First-principles data

Task: estimate the optB88-vdW result for Ni3CoS4 [P-43m].
Answer: average DOS within approximately ±0.2 eV of the Fermi level 0.786 states/eV per atom, spin polarization P close to the Fermi level 28.34 % and largest atomic spin magnetic moment 0.980 Bohr magnetons

Q: What does DFT-PBEsol give for In2ZnLa3 [P4/mmm] ((001) in-plane biaxial strain of +0.75%)?
A: The average DOS within approximately ±0.2 eV of the Fermi level is 0.874 states/eV per atom, the strain energy is 0.437 meV per atom and the direction-averaged in-plane stress σip (positive for tension) is 0.336 GPa.